Calculated properties

compound & space group & system & functional & remark & result & experiment \\
\hline
ZrPdAs & P6$_{3}$/mmc, no. 194 & substitutional Hf on the Zr site (HfZr) (site 1 of 2), site fraction 1/16 & MS-B86bl & - & calculated gap between filled and empty levels 0.000 eV & - \\
Ti$_{2}$Co$_{2}$Cu & P4/mbm, no. 127 & (100) facet, 10.0 Å thick film & r2SCAN & - & work function 3.9 eV & - \\
1T-niobium disulphide & - & - & GFN1-xTB (tight binding) & doubtful: it relaxed to a cell whose proportions differ from the given one's by over 8% & density of states within about 0.4 eV of the Fermi level 0.934 states/eV per atom & - \\
MgRh2Si & Cmcm & (001) surface, 17.5 Å film & MGGAC & - & density of states within about 0.2 eV of the Fermi level 0.427 states/eV per atom & - \\
MoPd$_{8}$ & I4/mmm, no. 139 & (110) facet, 17.4 Å thick film & MGGAC & - & density of states within about 0.2 eV of the Fermi level 0.837 states/eV per atom & - \\
SnPbGeBr$_{6}$ & P312, no. 149 & - & evGW0@r2SCAN & - & calculated band gap 3.3 eV & - \\
CuAl5 & - & (110) film, about 9 Å thick ({111} on the underlying cubic axes), with In for the outermost Al & HSE06 & - & work function 4.1 eV & - \\
YNbN$_{2}$ & P6$_{3}$/mmc, no. 194 & (11-20) facet, 6.3 Å thick film & LDA & - & work function 2.6 eV & - \\
HfTi$_{2}$C$_{2}$N & P3m1, no. 156 & - & HSE06 & - & density of states within about 0.4 eV of the Fermi level 0.160 states/eV per atom & - \\
dichromium carbide (Cr$_{2}$C) & R-3m, no. 166 & - & PET-OMat-S (machine-learned potential) & - & volume 10 Å³/atom & - \\
SnPt$_{2}$SSe$_{5}$ & P3m1, no. 156 & neutral missing Pt atom (VPt) (next to 3 S and 3 Se), 36-site supercell, all Δμ = 0 relative to the elemental phases & r2SCAN+D3(BJ) & - & defect formation energy 4.6 eV & - \\
ceria (cerium(IV) oxide) & - & (111) facet, 6.2 Å thick film & optB88-vdW & - & electron affinity 5.3 eV & CeO2 (Fm-3m): electron affinity 4 eV (from conduction band minimum versus vacuum) \\
HfTi$_{3}$C$_{2}$N$_{2}$ & P4/mmm, no. 123 & substitutional Mo on the Ti site (MoTi) (next to 4 C and 2 N), site fraction 1/12 & PBEsol & - & density of states within about 0.4 eV of the Fermi level 0.324 states/eV per atom & - \\
Cu$_{2}$SiS$_{3}$ & Cmc2$_{1}$, no. 36 & (100) facet, 5.4 Å thick film & HSEsol & - & ionization energy 6.0 eV & - \\
HgZn$_{3}$Te$_{4}$ & Cm, no. 8 & (010) facet, 10.9 Å thick film & MACE-MPA-0 (machine-learned potential) & - & surface energy 0.1 J/m2 & - \\
Rb$_{3}$FeO$_{3}$ & C2/m, no. 12 & - & r2SCAN+rVV10 & - & largest spin moment on one atom 3.681 μB & - \\